Simulation summary

Q: What does r2SCAN with half a core hole give for an O atom (neighbours Ga at 1.82 Å (which has 4 O), Ga at 1.93 Å (5 O), Zn at 2.01 Å (4 O); 1.91 Å from the defect) at an O vacancy (charge +2; the missing O was bonded to 2 Ga and 1 Zn; nearest metals Zn at 2.1 Å, Ga at 2.1 Å, Ga at 2.5 Å, Ga at 3.1 Å and Ga at 3.7 Å) in amorphous Ga-Zn oxide (Ga:Zn = 1:1) (remark: such values missed their lab check; a learned potential made the glass; includes a lasting rearrangement of the glass)?
A: The shift of the onset of the O K-edge absorption (relative to the same atom without the defect) is -0.14 eV and the shift of the centroid of the O K-edge absorption (relative to the same atom without the defect) is 0.06 eV.

Q: What does r2SCAN+rVV10 give for the reaction OH* + HCOOH → O2CH* + H2O (surface group's replacement) on hydroxylated anatase TiO2(001) surface with a terminal OH density of 4.7 nm⁻² (lateral cell area of 1.28 nm²) (remark: not checked against measurements; a higher saddle may lie on the way; the saddle covers only a later part of the step)?
A: The activation barrier (from the adsorbed state) is 0.21 eV, the transition-state energy (relative to the separated reactants) is -0.68 eV and the overall barrier (largest rise from any state to a later one, desorption included) is 0.86 eV.

Task: estimate the r2SCAN meta-GGA result for an O atom (bonded to 1 In and 2 Zn; 3.78 Å from the defect) at two interstitial H from a split H2 (charge 0; as one H on metal and a hydroxyl; the metals nearest to either H are Zn at 1.6 Å, Zn at 2.4 Å, Zn at 2.4 Å, Zn at 2.5 Å and In at 2.6 Å) in In-Zn-O in the amorphous phase (In:Zn at. ratio 1:2) (remark: such values missed their lab check; a learned potential made the glass).
Answer: quadrupole coupling C_Q of ¹⁷O 4.58 MHz and field-gradient asymmetry η 0.16

Task: estimate the PBEsol on HSE06 geometries result for Ga on Al's site next to Hf on Al's site in wurtzite AlN (P63mc) (charge 0, spin 1/2, about C1 symmetry, nucleus: Al with 4 N at 1.87 to 1.90 Å, 5.33 Å from the atom with the most spin).
Answer: quadrupole coupling eQVzz/h of ²⁷Al 2.10 MHz and net spin on the atom (in its Voronoi cell) 0.009 electrons

Task: estimate the HSE06 ΔSCF on r2SCAN+rVV10 geometries result for a C atom (in C4H12HfN2; bonded to 3 H and N; one of 4 alike) of the adsorbed product of the step O-H* + O-Hf(NMe2)3* → (O)2Hf(NMe2)2* + HNMe2 (earlier: Hf(NMe2)4 binds at O-H and loses NMe2 as HNMe2) on hydroxylated (-111) surface of monoclinic ZrO2 with 4.5 bridging OH groups per nm² (coverage = 0.75/nm2) (remark: not checked against measurements; the product may have lower forms).
Answer: core-level C 1s binding-energy shift (relative to C bonded to 3 H and N in gaseous Hf(NMe2)4, a mean over 8 such atoms) -0.87 eV

Q: What does HSE06 hybrid DFT give for an O vacancy with 2 N in place of 2 O beside it near the interface of orthorhombic Hf0.5Zr0.5O2(100) on amorphous Al2O3 (within non-crystalline Al2O3, 0.7 Å from interface no. 1) (remark: one site in one model; this method missed its lab check)?
A: The isotropic N-14 hyperfine coupling of the atom with the most spin (charge state +1) is 20.2 MHz.

Task: estimate the ωB97X-D3(BJ) result for gaseous VCl3(OSiMe3) (name: trichloro(trimethylsiloxo)vanadium).
Answer: zero-point energy 3.290 eV

Q: What does rev-vdW-DF2 on r2SCAN+rVV10 geometries give for the reaction Ge-S + H2 → Ge-H + H-S of one molecule with one Ge-S bond in amorphous-phase GeS2 (attack on the Ge of an GeS4 unit at one 2.33 Å bond chosen for a low saddle point, leaving S shared by 3 Ge at 76° and 81° to that bond) (remark: barely checked against measurements; a learned potential made the glass; probably about 0.2 eV too low, to judge by coupled cluster on molecules; a higher saddle may lie on the way)?
A: The transition-state energy (relative to the free gas and the empty glass) is 0.61 eV and the activation barrier (from the molecule's lowest state beside the bond) is 0.66 eV.